Calculated properties

SevenNet-l3i5 (machine-learned potential) predicts that Ru4GeC3 [R3m, No. 160] has a Hill shear modulus of 20.52 GPa and a Hill-averaged Young's modulus of 58.76 GPa. GGA-PBEsol gives MoSTe [F-43m, No. 216] an incompressibility of 62 GPa.